Simulation summary

At the rVV10 level, P substituting for S (site 2 of 4) in In3Ga5Se4S4 [P1] (1 in 8) shows a substitution energy of 1.59 eV.